Calculated properties

At the GGA-PBEsol level, the band of the O-H stretch of weakly hydrogen-bonded OH bonded to Si (one mode per cell) at the reacting site before the step O-HfCl3* + H2 → O-HfHCl2* + HCl (earlier: HfCl4 binds at O-H and loses Cl as HCl) on α-cristobalite SiO2(101) with 4.9 single silanols per nm² (1.6 nm² cell) (remark: not checked against measurements) shows an infrared band strength per cell for out-of-plane polarisation of 140 km/mol.
According to r²SCAN+rVV10, the ligand transfer F* + NbCl5 → Cl* + NbFCl4, which hands Cl to a top Zn atom (originally bonded to 5 F) on ZnF2(110) (1.65 nm² cell) (remark: not checked against measurements; the product has a lower form) has a reaction energy from the most strongly bound state found to the separated products of 2.04 eV.